DFT results

crystal & space group & method & formation energy [eV per atom] \\
\hline
tetragonal RbPb$_{2}$AuO$_{4}$ & P4mm & HSE06 & -0.8 \\
tetragonal Cs$_{2}$NiPdF$_{6}$ & P4/mmm & r2SCAN+U & -2.4 \\
RbLaMg4As4 & C2/c & r²SCAN & -1.0 \\
tetragonal KAl(OH)$_{4}$ & I4$_{1}$/a & r²SCAN & -1.8 \\